Simulation summary

formula & space group & case & functional & remark & result \\
\hline
antiperovskite Mn4N & Pm-3m & dilute Ta solute on Mn's site & r²SCAN & with a chemical potential of -0.04 eV for the replaced atom & enthalpy of dissolution of the solute from its elemental form -0.22 eV \\
monoclinic zirconium dioxide & - & complex of a Ti-for-Zr substitution and an O vacancy & r²SCAN & - & (+3/+2) thermodynamic transition level above the valence band edge -0.35 eV; (+2/+1) thermodynamic transition level above the valence band edge 2.67 eV; (+1/0) thermodynamic transition level above the valence band edge 3.37 eV; (0/-1) thermodynamic transition level above the valence band edge 3.73 eV \\